At the r2SCAN+rVV10 level, C20H20AsF6O4S8 (P-1) shows an imaginary part of the interband dielectric function at 3 eV of 2.1 and an imaginary part of the interband dielectric function at 5 eV of 2.3.
At the r2SCAN meta-GGA level, O8RhSr4Ta (Cmmm) shows a K_0 of 142 GPa.